- Br2CuFeI2 (No. 5), neutral Cu vacancy, supercell size: 30 atoms: DFT (PBEsol) (remark: not the ground state) average outward displacement of the defect's nearest neighbors 0.013 Å, largest atomic shift in the host crystal 0.127 Å
- AgAl5Co4 (No. 123), In atom occupying an Ag lattice site, site fraction 1/4: DFT (r2SCAN) energy of substitution 1.00 eV
- AsFe3P2Ti3 (No. 189): PBEsol+DMFT largest screened d-shell local moment in the paramagnetic phase 0.395 μ_B, instantaneous d-shell moment (maximum over sites) 1.748 μ_B, quasiparticle mass enhancement 1.419
- Ba2La4O2Sb3 (101) (No. 139), 14.5 Å thick: WC surface energy σ 0.87 J/m2
- MgTi2Zr3 (No. 123), neutral Ti vacancy, supercell size: 24 atoms: hybrid DFT (HSE06) mean density of states in a window of roughly ±0.4 eV centred on EF 0.724 states/eV per atom
- wolframite InTaO4 (P2/c), (001) surface, 10.3 Å film: TPSS (remark: doubtful: it includes the strain energy of another functional's geometry) surface energy σ 1.31 J/m2
- C3HfMoTa2 (No. 8): PET-MAD-S 1.6 (machine-learned potential) atomic volume 12.3 Å³ per atom
- Al3AuHf3NiPd (No. 143), neutral H interstitial, supercell size: 27 atoms: DFT-LDA mean density of states in a window of roughly ±0.4 eV centred on EF 0.496 states/eV per atom
- Ti2Ru3RhAl2 (Pmm2), W substituting for Ru (next to 2 Al, 2 Rh, 4 Ru and 6 Ti), 1 in 12: DFT (PBEsol) energy of substitution 2.30 eV
- Pd8In (I4/mmm): hybrid DFT (HSE06) enthalpy of formation -0.32 eV per atom
- La4Mn2NiPt5Si8 (No. 42): DFT (r2SCAN) density 8.883 g/cm3, ⟨dNN⟩ 2.583 Å, lattice parameter a 8.427 Å, unit cell dimension b 8.428 Å, lattice constant c 20.26 Å, avg. distance from Ni to its 4 NNs 2.294 Å
- V5B2C (I4/mcm), neutral B interstitial, 32-atom cell, from the pure elements: AM05 (remark: doubtful: it includes the strain energy of another functional's geometry) ΔEf 0.32 eV
- B2 iron monosilicide, Cu atom occupying a Si lattice site, site fraction 1/16: DFT (r2SCAN) lattice parameter a 2.729 Å, avg. dopant–NN distance (8 neighbors) 2.421 Å, volume change per atom 0.195 %
- AuCuSn (No. 139), Li atom occupying a Cu lattice site, site fraction 1/10: r²SCAN+SOC (remark: doubtful: it includes the strain energy of another functional's geometry) energy of substitution -1.01 eV
- K2PbO3 (Cmc21), P substituting for O (next to 2 Pb), 1 in 18: r²SCAN+rVV10 total magnetic moment per cell 1 μ_B, maximum local spin moment 0.579 μ_B
- GeNb3Ta2 (No. 65): DFT (r2SCAN) density 11.28 g/cm3, ⟨dNN⟩ 2.807 Å, lattice parameter a 4.480 Å, unit cell dimension b 13.54 Å, lattice constant c 3.464 Å, avg. distance from Nb to its 8 NNs 2.838 Å
- GeKS4Y (No. 4), P atom occupying a S lattice site (site 3 of 4), site fraction 1/16: DFT-LDA total magnetic moment per cell 1 μ_B, maximum local spin moment 0.251 μ_B
- MoNNb (110) (No. 129), 8.7 Å thick: optB88-vdW calculated electronic band gap 0.00 eV
- AsBiCa4O (No. 107), H atom occupying an O lattice site, site fraction 1/5: hybrid DFT (HSE06) calculated largest gap near EF 1.316 eV, calculated electronic gap between occupied and empty levels 0.333 eV, total magnetic moment per cell 1 μ_B, maximum local spin moment 0.087 μ_B
- Al3Cu2RhZr3 (No. 157), neutral Al vacancy, supercell size: 27 atoms, reference: pure elements: DFT (PBEsol) ΔEf 3.11 eV
- Si3GeC4 (Amm2): DFT (PBEsol) harmonic mean of the directional hole effective masses 0.781 m0, shear modulus (VRH average) 138.1 GPa, modulus of elasticity (Hill average) 336.0 GPa, mixing enthalpy with respect to P42/mnm SiC and P42/mnm GeC 9.633 meV atom⁻¹, polycrystalline Poisson's ratio ν (Hill average) 0.216, Vickers hardness (empirical model) 20.86 GPa
- Ag2Cu3, (101) film, ca. 8 Å thick, outermost silver exchanged for indium: vdW-DF-cx workfunction 4.11 eV
- InSc2Si2 (No. 127): DFT (PBEsol) mean density of states in a window of roughly ±0.4 eV centred on EF 0.445 states/eV per atom, shear modulus (VRH average) 63.25 GPa, modulus of elasticity (Hill average) 155.7 GPa, C11 163.2 GPa, C12 75.38 GPa, C13 57.34 GPa
- FePd2Cu, (100) film, about 8 Å thick ({110} on the underlying tetragonal axes): DFT-LDA mean density of states in a window of roughly ±0.2 eV centred on EF 0.849 states/eV per atom, spin polarisation of the electronic states near the Fermi level -63.55 %, maximum local spin moment 3.234 μ_B